Calculated properties

Crystal, Symmetry, System, Functional, Remark, Result, measured
orthorhombic Cd2MgTe3, Cmc2_1, uniaxial [001] strain of -1.5%, r2SCAN+D3(BJ), -, calculated lowest direct bandgap 1.940 eV, -
monoclinic CaC2N2Se2, C2/c, "+3.6% strain along [010], no Poisson relaxation", DFT-HSE06, -, calculated lowest direct bandgap 4.134 eV, -
anti-Ruddlesden–Popper Bi2Ca4O, -, shear strain of +6.75% between the [001] and [110] directions, DFT-HSE06, -, calculated lowest direct bandgap 1.708 eV; ΔE vs. the undeformed cell 10.49 meV/atom; τ 1.897 GPa, -
rhombohedral Al5As4Sb, R3m, constrained to the Ga5As4Sb lattice, WC, -, calculated lowest direct bandgap 0.756 eV, -
MgGeP2, I-42d, "+2.4% uniaxial strain along [001], other dimensions held", DFT-HSE06, -, calculated lowest direct bandgap 2.292 eV, "unstrained MgGeP2 (sphalerite, F-43m): band gap 2.0 eV"
Ag2HgGeS4, I-42m, -, optB86b-vdW, -, calculated lowest direct bandgap 0.202 eV, -
orthorhombic Zn3Mg2S4Se, Imm2, -, PBEsol+U, -, calculated lowest direct bandgap 2.348 eV, -
rhombohedral Zn3MgS2Se2, R-3m, -, DFT-r2SCAN, doubtful: the gap is so narrow that the bands may be crossed or inverted, calculated lowest direct bandgap 0.430 eV, -
tetragonal Zn3BeTe4, I-42m, -, DFT (LDA), -, calculated lowest direct bandgap 1.535 eV, -
rhombohedral CaSrS2, R-3m, -, DFT-r2SCAN, -, calculated lowest direct bandgap 3.476 eV, -
orthorhombic BiGaO4, Cmmm, shear strain of +4.5% between the [100] and [001] directions, DFT-HSE06, -, calculated lowest direct bandgap 1.106 eV; ΔE vs. the undeformed cell 4.983 meV/atom; τ 3.053 GPa, -
gamma-H4NBr, P4/nmm, +0.75% uniaxial strain along [100], HSE06+D3, -, calculated lowest direct bandgap 5.647 eV; ΔE vs. the undeformed cell -0.018 meV/atom; uniaxial tensile stress (negative in compression) 0.155 GPa, -
hexagonal AuScO2, P6_3/mmc, "(0001) biaxial strain, ε = -0.5%", DFT-HSE06, -, calculated lowest direct bandgap 2.964 eV, -
3R-copper indium oxide, -, uniaxial [11-20] strain of +0.75%, AM05, -, calculated lowest direct bandgap 0.708 eV, -
monoclinic GaIn2ScN4, C2/m, "(010) biaxial strain, ε = +1.5%", DFT-r2SCAN, -, calculated lowest direct bandgap 1.471 eV, -
trigonal boron monosulfide, P-3m1, -, DD-r2SCANH, -, calculated lowest direct bandgap 4.568 eV, -
tetragonal CuNa4RbO2Se, P4/mmm, -, DFT-PBEsol, -, calculated lowest direct bandgap 1.477 eV, -
tetragonal NbLaPb2O6, I4/m, -, TASK, -, calculated lowest direct bandgap 3.194 eV, -
orthorhombic HgAg2GeS2Se2, Fmm2, -, DFT-HSE06, -, calculated lowest direct bandgap 0.858 eV, -
monoclinic Se2Br, C2/m, -, r2SCAN+D3(BJ), -, calculated lowest direct bandgap 1.146 eV, -
trigonal SnTiHfO6, P312, under 4.5 GPa pressure, DFT-HSE06, -, calculated lowest direct bandgap 4.214 eV, -
AlNH2, Cm, on the lattice of GaNH2, TASK, -, calculated lowest direct bandgap 6.418 eV, -
monoclinic Ag2H6As2IBr, Pm, -, DFT-HSE06, -, calculated lowest direct bandgap 3.100 eV, -
monoclinic Zn2Mg3STe4, Cm, constrained to the Cd3Zn2STe4 lattice, DFT-r2SCAN, -, calculated lowest direct bandgap 2.165 eV, -